Computed values

1. GeSc2Te3S (Imm2, No. 44): PW91 (remark: doubtful: it includes the strain energy of another functional's geometry) energy relative to the composition-weighted average of GeSc2Te4 and GeSc2S4 in their I-4m2 forms 60.58 meV atom⁻¹